Simulation summary

SrCoNiP2 (I-4m2) by DFT-PBEsol -> c<sub>13</sub> 65.91 GPa, c<sub>33</sub> 91.90 GPa, c<sub>44</sub> 50.80 GPa, maximum site-projected spin moment 0.206 Bohr magnetons, Voigt-Reuss-Hill Poisson ratio ν<sub>VRH</sub> 0.293, aggregate compressional wave velocity V<sub>P</sub> 5.070 km s⁻¹
CaMg<sub>2</sub>PBi (P3m1) by DFT-PBEsol -> c<sub>13</sub> 26.12 GPa, c<sub>33</sub> 76.65 GPa, c<sub>44</sub> 35.90 GPa, Voigt-Reuss-Hill Poisson ratio ν<sub>VRH</sub> 0.235, aggregate compressional wave velocity V<sub>P</sub> 4.471 km s⁻¹, transverse wave speed c<sub>T</sub> in a polycrystalline solid 2.630 km s⁻¹
AuAg<sub>2</sub>In (I-4m2) by DFT-PBEsol -> c<sub>13</sub> 111.2 GPa, c<sub>33</sub> 131.1 GPa, c<sub>44</sub> 43.29 GPa, Voigt-Reuss-Hill Poisson ratio ν<sub>VRH</sub> 0.398, aggregate compressional wave velocity V<sub>P</sub> 3.489 km s⁻¹, transverse wave speed c<sub>T</sub> in a polycrystalline solid 1.435 km s⁻¹
NbRhAl<sub>2</sub> (P4/mmm) by DFT-PBEsol -> c<sub>13</sub> 137.3 GPa, c<sub>33</sub> 227.8 GPa, c<sub>44</sub> 126.6 GPa, Voigt-Reuss-Hill Poisson ratio ν<sub>VRH</sub> 0.286, aggregate compressional wave velocity V<sub>P</sub> 6.458 km s⁻¹, transverse wave speed c<sub>T</sub> in a polycrystalline solid 3.533 km s⁻¹
Sr2Ca2SbBiO (I4mm) by DFT-PBEsol -> c<sub>13</sub> 23.06 GPa, c<sub>33</sub> 81.81 GPa, c<sub>44</sub> 25.74 GPa, Voigt-Reuss-Hill Poisson ratio ν<sub>VRH</sub> 0.221, aggregate compressional wave velocity V<sub>P</sub> 4.151 km s⁻¹, transverse wave speed c<sub>T</sub> in a polycrystalline solid 2.484 km s⁻¹
Mn2ZrGe2 (I4/mmm) by DFT-PBEsol -> c<sub>13</sub> 111.9 GPa, c<sub>33</sub> 258.0 GPa, c<sub>44</sub> 91.83 GPa, maximum site-projected spin moment 2.084 Bohr magnetons, Voigt-Reuss-Hill Poisson ratio ν<sub>VRH</sub> 0.308
La<sub>2</sub>YSc (R3m) by DFT-PBEsol -> c<sub>13</sub> 17.45 GPa, c<sub>33</sub> 73.80 GPa, c<sub>44</sub> 19.11 GPa, Voigt-Reuss-Hill Poisson ratio ν<sub>VRH</sub> 0.258, aggregate compressional wave velocity V<sub>P</sub> 3.371 km s⁻¹, transverse wave speed c<sub>T</sub> in a polycrystalline solid 1.926 km s⁻¹
Nb<sub>2</sub>CrFe<sub>3</sub> (P6<sub>3</sub>/mmc) by DFT-PBEsol -> c<sub>13</sub> 169.8 GPa, c<sub>33</sub> 369.5 GPa, c<sub>44</sub> 90.13 GPa, maximum site-projected spin moment 0.721 Bohr magnetons, Voigt-Reuss-Hill Poisson ratio ν<sub>VRH</sub> 0.323, aggregate compressional wave velocity V<sub>P</sub> 6.550 km s⁻¹
Co<sub>2</sub>PdNi<sub>2</sub> (R-3m) by DFT-PBEsol -> c<sub>13</sub> 129.7 GPa, c<sub>33</sub> 409.1 GPa, c<sub>44</sub> 82.71 GPa, maximum site-projected spin moment 1.726 Bohr magnetons, Voigt-Reuss-Hill Poisson ratio ν<sub>VRH</sub> 0.304, aggregate compressional wave velocity V<sub>P</sub> 6.008 km s⁻¹
K<sub>2</sub>HF (R-3m) by DFT-PBEsol -> c<sub>13</sub> 14.25 GPa, c<sub>33</sub> 38.32 GPa, c<sub>44</sub> 16.20 GPa, Voigt-Reuss-Hill Poisson ratio ν<sub>VRH</sub> 0.236, aggregate compressional wave velocity V<sub>P</sub> 4.516 km s⁻¹, transverse wave speed c<sub>T</sub> in a polycrystalline solid 2.655 km s⁻¹
Pt<sub>3</sub>Ni<sub>5</sub> (P4/mmm) by DFT-r2SCAN -> c<sub>13</sub> 192.2 GPa, c<sub>33</sub> 260.8 GPa, c<sub>44</sub> 137.3 GPa, maximum site-projected spin moment 0.927 Bohr magnetons, Voigt-Reuss-Hill Poisson ratio ν<sub>VRH</sub> 0.319, aggregate compressional wave velocity V<sub>P</sub> 4.925 km s⁻¹
B<sub>3</sub>N<sub>2</sub>As (R32) by GFN1-xTB (tight binding) (remark: doubtful: it relaxed to a cell whose proportions differ from the given one's by over 8%) -> c<sub>13</sub> 16.78 GPa, c<sub>33</sub> 47.45 GPa, c<sub>44</sub> 3.85 GPa, Voigt-Reuss-Hill Poisson ratio ν<sub>VRH</sub> 0.270
BaCa3Se4 (P4/mmm) by DFT-PBEsol -> c<sub>13</sub> 16.95 GPa, c<sub>33</sub> 110.0 GPa, c<sub>44</sub> 21.66 GPa, Voigt-Reuss-Hill Poisson ratio ν<sub>VRH</sub> 0.245, aggregate compressional wave velocity V<sub>P</sub> 4.517 km s⁻¹, transverse wave speed c<sub>T</sub> in a polycrystalline solid 2.626 km s⁻¹
BaMoFeP2 (I-4m2) by DFT-PBEsol -> c<sub>13</sub> 66.43 GPa, c<sub>33</sub> 107.9 GPa, c<sub>44</sub> 44.08 GPa, maximum site-projected spin moment 1.835 Bohr magnetons, Voigt-Reuss-Hill Poisson ratio ν<sub>VRH</sub> 0.305, aggregate compressional wave velocity V<sub>P</sub> 4.842 km s⁻¹
BaMgAsH (P3m1) by DFT-PBEsol -> c<sub>13</sub> 24.20 GPa, c<sub>33</sub> 36.01 GPa, c<sub>44</sub> 36.73 GPa, Voigt-Reuss-Hill Poisson ratio ν<sub>VRH</sub> 0.213, aggregate compressional wave velocity V<sub>P</sub> 4.122 km s⁻¹, transverse wave speed c<sub>T</sub> in a polycrystalline solid 2.488 km s⁻¹
Al4PAs3 (P3m1) by DFT-PBEsol -> c<sub>13</sub> 38.47 GPa, c<sub>33</sub> 152.8 GPa, c<sub>44</sub> 32.01 GPa, Voigt-Reuss-Hill Poisson ratio ν<sub>VRH</sub> 0.278, calculated Vickers hardness (empirical relation) 5.963 GPa, aggregate compressional wave velocity V<sub>P</sub> 6.144 km s⁻¹
PbGeTeO6 (P312) by DFT-PBEsol -> c<sub>13</sub> 62.17 GPa, c<sub>33</sub> 122.6 GPa, c<sub>44</sub> 42.50 GPa, Voigt-Reuss-Hill Poisson ratio ν<sub>VRH</sub> 0.301, aggregate compressional wave velocity V<sub>P</sub> 5.125 km s⁻¹, transverse wave speed c<sub>T</sub> in a polycrystalline solid 2.733 km s⁻¹
Fe<sub>5</sub>Co<sub>4</sub> (I4/mmm) by DFT-r2SCAN -> c<sub>13</sub> 146.5 GPa, c<sub>33</sub> 288.5 GPa, c<sub>44</sub> 143.1 GPa, maximum site-projected spin moment 3.019 Bohr magnetons, Voigt-Reuss-Hill Poisson ratio ν<sub>VRH</sub> 0.266, aggregate compressional wave velocity V<sub>P</sub> 6.387 km s⁻¹
Ba<sub>2</sub>MgF<sub>6</sub> (P-3m1) by DFT-PBEsol -> c<sub>13</sub> 57.71 GPa, c<sub>33</sub> 124.6 GPa, c<sub>44</sub> 37.39 GPa, Voigt-Reuss-Hill Poisson ratio ν<sub>VRH</sub> 0.295, aggregate compressional wave velocity V<sub>P</sub> 4.837 km s⁻¹, transverse wave speed c<sub>T</sub> in a polycrystalline solid 2.610 km s⁻¹
Co<sub>5</sub>Al (P-62m) by DFT-PBEsol -> c<sub>13</sub> 118.0 GPa, c<sub>33</sub> 392.5 GPa, c<sub>44</sub> 75.32 GPa, maximum site-projected spin moment 1.435 Bohr magnetons, Voigt-Reuss-Hill Poisson ratio ν<sub>VRH</sub> 0.323, aggregate compressional wave velocity V<sub>P</sub> 6.271 km s⁻¹
La<sub>2</sub>IrPd (P4/mmm) by DFT-PBEsol -> c<sub>13</sub> 72.29 GPa, c<sub>33</sub> 129.9 GPa, c<sub>44</sub> 15.70 GPa, Voigt-Reuss-Hill Poisson ratio ν<sub>VRH</sub> 0.401, aggregate compressional wave velocity V<sub>P</sub> 3.368 km s⁻¹, transverse wave speed c<sub>T</sub> in a polycrystalline solid 1.369 km s⁻¹
ZrPdAg (I4mm) by DFT-PBEsol -> c<sub>13</sub> 106.7 GPa, c<sub>33</sub> 253.0 GPa, c<sub>44</sub> 63.00 GPa, Voigt-Reuss-Hill Poisson ratio ν<sub>VRH</sub> 0.350
CoPd4Al5 (P4/mmm) by DFT-PBEsol -> c<sub>13</sub> 164.2 GPa, c<sub>33</sub> 189.4 GPa, c<sub>44</sub> 95.79 GPa, maximum site-projected spin moment 0.514 Bohr magnetons, Voigt-Reuss-Hill Poisson ratio ν<sub>VRH</sub> 0.362, aggregate compressional wave velocity V<sub>P</sub> 5.663 km s⁻¹
Nb<sub>2</sub>Fe<sub>3</sub>Al (P6<sub>3</sub>/mmc) by DFT-r2SCAN -> c<sub>13</sub> 90.71 GPa, c<sub>33</sub> 330.4 GPa, c<sub>44</sub> 76.97 GPa, maximum site-projected spin moment 2.129 Bohr magnetons, Voigt-Reuss-Hill Poisson ratio ν<sub>VRH</sub> 0.256, aggregate compressional wave velocity V<sub>P</sub> 6.448 km s⁻¹
FePt<sub>4</sub>Pd (P4/mmm) by DFT-PBEsol -> c<sub>13</sub> 201.2 GPa, c<sub>33</sub> 319.7 GPa, c<sub>44</sub> 91.90 GPa, maximum site-projected spin moment 2.949 Bohr magnetons, Voigt-Reuss-Hill Poisson ratio ν<sub>VRH</sub> 0.355, aggregate compressional wave velocity V<sub>P</sub> 4.452 km s⁻¹
Ni<sub>2</sub>CuIn (I-4m2) by DFT-PBEsol -> c<sub>13</sub> 147.0 GPa, c<sub>33</sub> 198.9 GPa, c<sub>44</sub> 77.06 GPa, Voigt-Reuss-Hill Poisson ratio ν<sub>VRH</sub> 0.359, aggregate compressional wave velocity V<sub>P</sub> 4.917 km s⁻¹, transverse wave speed c<sub>T</sub> in a polycrystalline solid 2.304 km s⁻¹
Ta<sub>2</sub>Nb<sub>2</sub>CrN<sub>5</sub> (I4mm) by DFT-PBEsol (remark: not the ground state) -> c<sub>13</sub> 168.0 GPa, c<sub>33</sub> 576.7 GPa, c<sub>44</sub> 100.6 GPa, maximum site-projected spin moment 2.327 Bohr magnetons, Voigt-Reuss-Hill Poisson ratio ν<sub>VRH</sub> 0.299, aggregate compressional wave velocity V<sub>P</sub> 6.967 km s⁻¹
CsLiCdTe<sub>2</sub> (I-4m2) by DFT-PBEsol -> c<sub>13</sub> 12.27 GPa, c<sub>33</sub> 29.53 GPa, c<sub>44</sub> 11.49 GPa, Voigt-Reuss-Hill Poisson ratio ν<sub>VRH</sub> 0.247, aggregate compressional wave velocity V<sub>P</sub> 2.671 km s⁻¹, transverse wave speed c<sub>T</sub> in a polycrystalline solid 1.549 km s⁻¹
Cs2OsCl5Br (I4mm) by DFT-PBEsol -> c<sub>13</sub> 8.30 GPa, c<sub>33</sub> 16.88 GPa, c<sub>44</sub> 7.31 GPa, maximum site-projected spin moment 1.221 Bohr magnetons, Voigt-Reuss-Hill Poisson ratio ν<sub>VRH</sub> 0.272, aggregate compressional wave velocity V<sub>P</sub> 2.127 km s⁻¹
Fe<sub>2</sub>CoPt<sub>3</sub> (P4/mmm) by DFT-PBEsol -> c<sub>13</sub> 173.8 GPa, c<sub>33</sub> 350.6 GPa, c<sub>44</sub> 136.5 GPa, maximum site-projected spin moment 2.852 Bohr magnetons, Voigt-Reuss-Hill Poisson ratio ν<sub>VRH</sub> 0.293
Nb5Cr4Fe (P4/mmm) by DFT-PBEsol -> c<sub>13</sub> 139.4 GPa, c<sub>33</sub> 386.2 GPa, c<sub>44</sub> 43.35 GPa, maximum site-projected spin moment 0.695 Bohr magnetons, Voigt-Reuss-Hill Poisson ratio ν<sub>VRH</sub> 0.361, aggregate compressional wave velocity V<sub>P</sub> 6.071 km s⁻¹
Y<sub>2</sub>PtIn (P4/mmm) by DFT-PBEsol -> c<sub>13</sub> 70.80 GPa, c<sub>33</sub> 92.39 GPa, c<sub>44</sub> 42.72 GPa, Voigt-Reuss-Hill Poisson ratio ν<sub>VRH</sub> 0.330, aggregate compressional wave velocity V<sub>P</sub> 3.767 km s⁻¹, transverse wave speed c<sub>T</sub> in a polycrystalline solid 1.896 km s⁻¹